Simulation summary

With PBEsol, we obtain for GaVS2Se2 [P2/m] (remark: doubtful: it includes the strain energy of another functional's geometry) an energy of formation of -0.54 eV/atom.

Calculations on ordered Ge2.5Si0.5N4 [I-4] with PET-OMat-S (machine-learned potential) yield an energy of formation of -0.21 eV/atom.